DFT results

Q: What does optB86b-vdW give for vanadium copper carbide (V₂Cu₂C) (space group No. 166) (using the V₂Pd₂C cell parameters)?
A: The density of states within about 0.2 eV of the Fermi energy is 0.845 states/eV per atom.

Task: estimate the GGA-PBEsol result for Mo3WN2 (space group Pmm2) (-1% uniaxial strain along [001]).
Answer: density of states within about 0.2 eV of the Fermi energy 0.369 states/eV per atom, ΔE vs. the undeformed cell 1.892 meV per atom and uniaxial stress (+ tensile, − compressive) -5.183 GPa